DD-PBE0 on HSE06 geometries run on wurtzite AlN in P63mc, C on N's site next to S on N's site, charge +1, spin 1/2, about Cs symmetry, nucleus: S with 4 Al at 2.21 to 2.30 Å, part of the defect, 2.96 Å from the atom with the most spin (remark: the isotropic part lacks core polarization) finished: isotropic ³³S hyperfine coupling a = 30.7 MHz, axial ³³S hyperfine coupling b (A∥ = a + 2b) = 7.88 MHz